First-principles data

Task: estimate the r2SCAN meta-GGA result for SnBi2O6 (space group P-31m) (at 7.5 GPa).
Answer: density of states within about 0.2 eV of the Fermi level 0.313 states/eV per atom

Task: estimate the DFT (PBEsol) result for Mg2Cd2ZnSe5 (space group R3m) (remark: doubtful: the gap is so narrow that the bands may be inverted).
Answer: electron effective mass 0.20 m_e